Simulation summary

Crystal; Symmetry; System; Theory; Remark; Result
Cu3Au-type HfIr3; -; -; RPBE + Boltzmann transport with electron-phonon scattering; the same calculation in r2SCAN missed its lab check; "phonon-limited electrical resistivity at 295 K 12.6 uOhm cm; carrier mean free path of the electrons at 295 K, as the ρλ product over the electron-phonon resistivity 6.56 nm"
MnP-type rhodium silicide; -; -; r²SCAN + Boltzmann transport; this method missed its lab check; "ρ_a(295 K), phonon-limited 244 uOhm cm; ρ_b(295 K), phonon-limited 24.0 uOhm cm; phonon-limited electrical resistivity along c at 295 K 65.1 uOhm cm; ρ_ph,avg at 295 K (average over directions) 49.1 uOhm cm"
L12 Zr3Al; -; -; PBEsol + Boltzmann transport with electron-phonon scattering; the same calculation in r2SCAN missed its lab check; "phonon-limited electrical resistivity at 295 K 31.1 uOhm cm; carrier mean free path of the electrons at 295 K, as the ρλ product over the electron-phonon resistivity 4.61 nm"
CsCl-type CaTl; Pm-3m; -; RPBE + Boltzmann transport with electron-phonon scattering; the same calculation in r2SCAN missed its lab check; "phonon-limited electrical resistivity at 295 K 14.4 uOhm cm; carrier mean free path of the electrons at 295 K, as the ρλ product over the electron-phonon resistivity 8.24 nm"
antifluorite Rh2As; -; -; r²SCAN + Boltzmann transport with electron-phonon scattering; this method missed its lab check; "phonon-limited electrical resistivity at 295 K 4.44 uOhm cm; carrier mean free path of the electrons at 295 K, as the ρλ product over the electron-phonon resistivity 23.2 nm"
titanium monoboride; Pnma; axes b < c < a; r²SCAN + Boltzmann transport with electron-phonon scattering; this method missed its lab check; "ρ_a(295 K), phonon-limited 24.5 uOhm cm; ρ_b(295 K), phonon-limited 9.72 uOhm cm; phonon-limited electrical resistivity along c at 295 K 21.3 uOhm cm; phonon-limited electrical resistivity at 295 K from the direction-averaged conductivity 15.7 uOhm cm; carrier mean free path of the electrons at 295 K, as the ρλ product over the electron-phonon resistivity 6.97 nm"
Ni3Sn; Pmmn; axes a < c < b; r²SCAN + Boltzmann transport with electron-phonon scattering; this method missed its lab check; "ρ_a(295 K), phonon-limited 6.89 uOhm cm; ρ_b(295 K), phonon-limited 9.34 uOhm cm; phonon-limited electrical resistivity along c at 295 K 7.53 uOhm cm; phonon-limited electrical resistivity at 295 K from the direction-averaged conductivity 7.79 uOhm cm; carrier mean free path of the electrons at 295 K, as the ρλ product over the electron-phonon resistivity 13.1 nm"
cobalt ditelluride; P-3m1; -; r²SCAN + Boltzmann transport with electron-phonon scattering; "this method missed its lab check; without dispersion, so weakly bound layers or chains may lie too far apart"; "ρ_a(295 K), phonon-limited 21.1 uOhm cm; phonon-limited electrical resistivity along c at 295 K 51.5 uOhm cm; phonon-limited electrical resistivity at 295 K from the direction-averaged conductivity 26.3 uOhm cm; carrier mean free path of the electrons at 295 K, as the ρλ product over the electron-phonon resistivity 6.06 nm"